Within BLYP, Ruddlesden-Popper TiSr₂O₄ is found to have a highest phonon at Γ with LO-TO splitting of 665 cm⁻¹.

Within rev-vdW-DF2, InTi₂C MAX phase (remark: the same as without the splitting, since it is a metal in rev-vdW-DF2) is found to have a highest phonon at Γ with LO-TO splitting of 635 cm⁻¹.